Within RPBE//r2SCAN+rVV10, the reaction Hf(acac)3* + F* → Hf vacancy + HfF(acac)3(g) at a top Hf atom (originally bonded to 5 F and 1 O) on amorphous HfO2 film surface carrying 6.7 fluorine atoms per nm² (1.19 nm² cell) (remark: not checked against measurements; a state may be metastable; crowded by its periodic images; one patch of a glass that a learned potential made; the surface is metastable, as it has a lower form) is found to have a ΔE_des of the etch product of -0.08 eV.